Computed values

Compound; Symmetry; Theory; Remark; Energy of mixing from Cs4H3Br and K4H3Br in the Pmmm structure [meV/atom]
Br1 Cs3 H3 K1; Pmmm; PET-MAD-S 1.6 (machine-learned potential); doubtful: the cell and its end members may not have kept one structure; 23.49
Cs2K2H3Br; Pmmm; PET-MAD-S 1.6 (machine-learned potential); doubtful: the cell and its end members may not have kept one structure; 40.35